r²SCAN gives orthorhombic YTc3Si2 in Cmcm, No. 63 (spin-orbit: if heavy) a logarithmic average phonon frequency ω_log in r2SCAN, including any spin-orbit correction of 18.0 meV, an intrinsic London penetration depth from r²SCAN, with any correction for spin-orbit coupling of 66 nm, an intrinsic coherence length ξ0 (r²SCAN, SOC-corrected where applicable) of 151 nm, a superconducting gap variation across the Fermi surface (r2SCAN, SOC-corrected where applicable) of 118 %, an electron–phonon coupling constant times mean square phonon energy (r2SCAN, including any spin–orbit correction) of 276 meV² and a Bc(0 K) of 26 mT.

r²SCAN predicts that rhombohedral Mg2BC in R3m, No. 160 (spin-orbit: if heavy) has a logarithmic average phonon frequency ω_log in r2SCAN, including any spin-orbit correction of 39.1 meV, an intrinsic London penetration depth from r²SCAN, with any correction for spin-orbit coupling of 32 nm, an intrinsic coherence length ξ0 (r²SCAN, SOC-corrected where applicable) of 198 nm, a superconducting gap variation across the Fermi surface (r2SCAN, SOC-corrected where applicable) of 84 % and an electron–phonon coupling constant times mean square phonon energy (r2SCAN, including any spin–orbit correction) of 1610 meV².

r²SCAN predicts that Y4Se3S in I4/mmm (spin-orbit: if heavy) has a logarithmic average phonon frequency ω_log in r2SCAN, including any spin-orbit correction of 9.1 meV, an intrinsic London penetration depth from r²SCAN, with any correction for spin-orbit coupling of 49 nm, an intrinsic coherence length ξ0 (r²SCAN, SOC-corrected where applicable) of 71 nm, a superconducting gap variation across the Fermi surface (r2SCAN, SOC-corrected where applicable) of 52 % and an electron–phonon coupling constant times mean square phonon energy (r2SCAN, including any spin–orbit correction) of 167 meV².

r²SCAN gives tetragonal TiNb3Zn in I4mm, No. 107 (spin-orbit: if heavy) a logarithmic average phonon frequency ω_log in r2SCAN, including any spin-orbit correction of 11.8 meV, an intrinsic London penetration depth from r²SCAN, with any correction for spin-orbit coupling of 58 nm, an intrinsic coherence length ξ0 (r²SCAN, SOC-corrected where applicable) of 20 nm, a superconducting gap variation across the Fermi surface (r2SCAN, SOC-corrected where applicable) of 31 % and an electron–phonon coupling constant times mean square phonon energy (r2SCAN, including any spin–orbit correction) of 315 meV².